Sc5Ga3 (I4/mcm), (112) surface by r2SCAN+rVV10 => surface energy γ 1.50 J/m^2
CdZn2Se3 (cadmium zinc selenide) (Cc, No. 9) by DFT-HSE06 => calculated smallest valence-to-conduction band separation at the same k-point 2.02 eV, calculated band-gap energy (incl. SOC) 1.89 eV
Al (Fm-3m, No. 225) by DFT-r2SCAN => formation energy from the elements 0.00 eV atom⁻¹
BaAl2O(BO3)2 (R32), (0001) surface by the study of adsorption in HSE06 (starting from r2SCAN's structures) (remark: at this coverage) => OH adsorption energy (HSE06) 2.49 eV
Pt-Zn-Al compound Pt2ZnAl (P4/mmm, No. 123), (103)-oriented surface by DFT-r2SCAN => surface energy γ 1.30 J/m^2
Cu2HgIn2S5 (copper mercury indium sulfide) (Cm, No. 8), vanadium replacing Cu by r2SCAN, against HSE06's band edges => energy separation between the deepest defect level and the nearest band edge 0.08 eV
LuCuS2 (Pnma) by DFT-r2SCAN => formation energy from the elements -1.55 eV atom⁻¹
Sc4O4Se3 (Amm2, No. 38) by r2SCAN+rVV10, without spin-orbit coupling, averaged at 300 K, over all directions => average hole effective mass 0.49 m₀
TiNbC2 (titanium niobium carbide) (P4/mmm, No. 123) by DFT-r2SCAN => volume per atom 10.7 Å³/atom
Pb3TiO5 (P21) by HSEsol => calculated smallest valence-to-conduction band separation at the same k-point 3.71 eV, calculated band-gap energy (incl. SOC) 3.28 eV, calculated density 7.87 g/cm³, energy above the convex hull of competing phases 41 meV/atom
TaN (P-62m), (10-10) surface by DFT-r2SCAN => surface energy γ 3.28 J/m^2
Nb3S2 (I4/mmm) by DFT-r2SCAN => formation energy from the elements -0.87 eV atom⁻¹